hexagonal Ga3Co2Ti3 (P-62m, #189) | r2SCAN | lattice parameter a 6.639 angstrom | unit-cell parameter c 2.967 angstrom | theoretical density 6.902 g/cc | avg. NN distance rNN 2.527 angstrom
hexagonal CuBa2LiSb2 (P-6m2, #187) | r2SCAN | lattice parameter a 4.735 angstrom | unit-cell parameter c 9.410 angstrom | theoretical density 5.349 g/cc | avg. NN distance rNN 3.021 angstrom
CaAuAs (P63mc) | PBEsol | lattice parameter a 4.386 angstrom | unit-cell parameter c 7.815 angstrom | theoretical density 7.958 g/cc | avg. NN distance rNN 2.735 angstrom
cubic Ir7V (Fm-3m, #225) | r2SCAN | lattice parameter a 7.655 angstrom | theoretical density 20.68 g/cc | avg. NN distance rNN 2.706 angstrom
hexagonal BI3 (P63/m, #176) | HSE06+D3 | lattice parameter a 7.246 angstrom | unit-cell parameter c 7.698 angstrom | theoretical density 3.715 g/cc | avg. NN distance rNN 2.112 angstrom | shortest B–neighbor distance in the first coordination shell 2.112 angstrom | longest B bond length in the first coordination shell 2.112 angstrom [lab value: a = 7 Å (BCl3 type), density 3.96 g/cm³ (298 K)]
orthorhombic Al2NP (Pmc21, #26), at p = 8 GPa | r2SCAN | lattice parameter a 3.406 angstrom | unit-cell parameter b 5.932 angstrom | unit-cell parameter c 5.518 angstrom | theoretical density 2.948 g/cc | avg. NN distance rNN 1.991 angstrom | shortest Al–neighbor distance in the first coordination shell 1.881 angstrom
BaYF5 (P4/mmm), -2.25% biaxial strain in the (001) plane | r2SCAN | lattice parameter a 3.772 angstrom | unit-cell parameter c 6.759 angstrom | theoretical density 5.547 g/cc | avg. NN distance rNN 2.382 angstrom | shortest F–neighbor distance in the first coordination shell 2.268 angstrom | longest F bond length in the first coordination shell 2.837 angstrom
3R-NbSe2, (0001) in-plane biaxial strain of -0.5% | r2SCAN+D3(BJ) | lattice parameter a 3.441 angstrom | unit-cell parameter c 19.19 angstrom | theoretical density 6.350 g/cc | avg. NN distance rNN 2.593 angstrom | shortest Nb–neighbor distance in the first coordination shell 2.591 angstrom | longest Nb bond length in the first coordination shell 2.596 angstrom [lab value: unstrained NbSe2 (3R, R3m): a = 3.45, c = 18.88 Å (phase reported at Nb excess x about 0.11); unstrained NbSe2 (P63/mmc): density 6.3 g/cm³]
cubic AlN (F-43m, #216), -0.5% uniaxial deformation along [111] | r2SCAN | lattice parameter a 4.362 angstrom | theoretical density 3.280 g/cc | avg. NN distance rNN 1.885 angstrom | shortest Al–neighbor distance in the first coordination shell 1.885 angstrom | longest Al bond length in the first coordination shell 1.890 angstrom | mean strain normal to the load axis 0.073 % [lab value: unstrained AlN (hexagonal, P63mc): density 3.25 g/cm³ (293 K); unstrained AlN (zincblende, F-43m): a = 4.37 Å]
monoclinic C2H3AgClN (P21/m, #11), at p = 3 GPa | r2SCAN+D3(BJ) | lattice parameter a 3.561 angstrom | unit-cell parameter b 5.818 angstrom | unit-cell parameter c 8.958 angstrom | theoretical density 3.323 g/cc | avg. NN distance rNN 1.382 angstrom | shortest Cl–neighbor distance in the first coordination shell 2.373 angstrom
tetragonal Al2InP3 (I-4m2, #119), (001) in-plane biaxial strain of +2% | r2SCAN | lattice parameter a 4.044 angstrom | unit-cell parameter c 16.50 angstrom | theoretical density 3.220 g/cc | avg. NN distance rNN 2.421 angstrom | shortest Al–neighbor distance in the first coordination shell 2.394 angstrom | longest Al bond length in the first coordination shell 2.406 angstrom
rhombohedral ordered In0.6Ga0.4As0.8Sb0.2 (R3m, #160) | r2SCAN | lattice parameter a 4.260 angstrom | unit-cell parameter c 52.46 angstrom | theoretical density 5.470 g/cc | avg. NN distance rNN 2.558 angstrom | shortest In–neighbor distance in the first coordination shell 2.622 angstrom | longest In bond length in the first coordination shell 2.828 angstrom